{"formula": "Al2CIn", "sg": "P63/mmc", "case": "at 4 GPa", "xc": "optB88-vdW", "computed E_g [eV]": 0.0}
{"formula": "Cd5MgS3Te3", "sg": "P3m1", "xc": "MACE-MPA-0 (machine-learned potential)", "B_0 [GPa]": 40}
{"formula": "Ge3NbRu4", "sg": "Pmmm", "xc": "PET-MAD-S 1.6 (machine-learned potential)", "E_f [eV per atom]": -0.2}
{"formula": "Au2CaSi2Sr", "sg": "P-3m1", "xc": "DFT-PBEsol", "E_f [eV per atom]": -0.7}
{"formula": "TiCu2Al", "sg": "P4/mmm", "xc": "HISS", "N(E) within ~0.2 eV of E_F [states/eV per atom]": 0.361, "spin polarization around the Fermi energy [%]": 3.57, "largest local spin magnetic moment μ_spin [μB]": 0.895}
{"formula": "wolframite-type gallium orthotantalate", "case": "(010) biaxial strain, ε_∥ = +2%, ε_⊥ = 0", "xc": "DFT-PBEsol", "remark": "doubtful", "harmonic average of the effective mass of holes over crystal directions [mₑ]": 2.993}
{"formula": "CuScTe2", "sg": "I-42d", "xc": "DFT (LDA)", "computed E_g [eV]": 1.0}
{"formula": "AlNiO6Sc2", "sg": "R3", "xc": "hybrid DFT (HSE06)", "computed E_g [eV]": 0.0}
{"formula": "SrNbF6", "sg": "Fm-3m", "xc": "PET-MAD-S 1.6 (machine-learned potential)", "remark": "without LO-TO splitting", "top zone-centre optical mode [cm-1]": 608}
{"formula": "C3HfTi3", "sg": "Cmcm", "xc": "revTPSS", "N(E) within ~0.4 eV of E_F [states/eV per atom]": 0.393}
{"formula": "BeMg2Te3", "sg": "Cmc21", "xc": "DFT-PBEsol", "zero-frequency electronic refractive index (directional average)": 2.512}
{"formula": "Mg2Zn2STe3", "sg": "R3m", "xc": "DFT (r2SCAN)", "D_calc [g/cc]": 4.317, "average nearest-neighbour interatomic distance [Å]": 2.587, "lattice constant a [Å]": 4.307, "lattice parameter c [Å]": 42.68, "average Mg-site bond length (4 nearest neighbors) [Å]": 2.697}
{"formula": "GaIrRhZn", "sg": "F-43m", "xc": "PET-OMat-S (machine-learned potential)", "longitudinal sound velocity v_l (polycrystalline) [km s⁻¹]": 4.930, "transverse sound velocity v_t of the polycrystalline aggregate [km s⁻¹]": 2.598, "Debye characteristic temperature from elastic data [K]": 359.3}
{"formula": "C4H3N3", "sg": "Pc", "case": "[001] axis strained by +4.5%, remaining dimensions unchanged", "xc": "rVV10", "electron effective mass [mₑ]": 3.50}
{"formula": "monofluorosilane", "sg": "P21/c", "case": "+1.5% [001]/[010] shear strain", "xc": "r²SCAN+D3(BJ)", "remark": "doubtful: the differences between the cells may be largely numerical noise or rounding", "computed E_g [eV]": 6.6}
{"formula": "Ba2BiMg2P2SbSr2", "sg": "Cm", "xc": "HSE12", "computed E_g [eV]": 1.2}
{"formula": "GeNb3O6", "sg": "P6322", "xc": "DFT (r2SCAN)", "E_f [eV per atom]": -2.3}
{"formula": "Al2GaLa2Sn", "sg": "P-6m2", "xc": "HSEsol", "N(E) within ~0.2 eV of E_F [states/eV per atom]": 0.342}
{"formula": "Au7Ni2SbSn2", "sg": "P-3m1", "case": "at 12 GPa", "xc": "DFT (r2SCAN)", "lattice constant a [Å]": 4.438, "lattice parameter c [Å]": 11.70, "D_calc [g/cc]": 15.43, "average nearest-neighbour interatomic distance [Å]": 2.721, "mean distance between the Au site and its first-shell neighbors [Å]": 2.962}
{"formula": "fluorotribromomethane", "sg": "Pnma", "xc": "rVV10", "remark": "without LO-TO splitting", "top zone-centre optical mode [cm-1]": 975}
{"formula": "S3TeZn4", "sg": "Pm", "xc": "DFT-PBEsol", "E_f [eV per atom]": -0.7}
{"formula": "CoGa2Ni", "sg": "Pm", "xc": "DFT-PBEsol", "reflectance at 589 nm [%]": 41.92, "refractive index n (λ = 589 nm)": 2.900, "imaginary part of the refractive index at 589 nm": 2.182, "refractive index n (λ = 193 nm)": 1.506, "imaginary part of the refractive index at 193 nm": 2.649}
{"formula": "Co3FeMnNi3", "sg": "C2/m", "xc": "DFT (r2SCAN)", "remark": "doubtful", "modulus of rigidity (Hill average) [GPa]": 79.55, "E_Hill [GPa]": 208.6, "Voigt-Reuss-Hill Poisson ratio ν_VRH": 0.311, "longitudinal sound velocity v_l (polycrystalline) [km s⁻¹]": 5.802, "transverse sound velocity v_t of the polycrystalline aggregate [km s⁻¹]": 3.039, "Debye characteristic temperature from elastic data [K]": 452.7}
{"formula": "In4S5Sc2Te3", "sg": "Pm", "case": "+2.25% [100]/[010] shear strain", "xc": "vdW-DF2", "N(E) within ~0.4 eV of E_F [states/eV per atom]": 0.325}